Computed values

[r2SCAN molecular dynamics] clean amorphous InGaZnO4 surface, one impact of a neutral 5 eV Cl atom, incident along the normal, aimed at a point 0.1 Å from the highest In atom, on a line that passes 1.69 Å from O at the top and 0.10 Å from In 1.2 Å below the top, slab at 0 K (remark: one trajectory, not a mean; a learned potential made the glass): greatest depth of the Cl (below the host's highest atom, negative above it) = -0.65 Å, closest approach of the projectile to any In atom = 1.88 Å, closest approach of the projectile to any O atom = 2.03 Å, greatest recoil energy of any of the slab's O atoms = 1.08 eV, greatest recoil energy of any of the slab's In atoms = 2.08 eV, greatest recoil energy of any of the slab's Ga atoms = 0.48 eV